rMS-RPBEl gives MgTiIrPt in I-4m2 a density of states within about 0.2 eV of the Fermi energy of 0.277 states/eV per atom and an average v_F of 6.603 10⁵ m/s.
PBEsol predicts that the (010) monoclinic RhBi2 surface (13.6 Å thick film) has a density of states within about 0.2 eV of the Fermi energy of 0.500 states/eV per atom.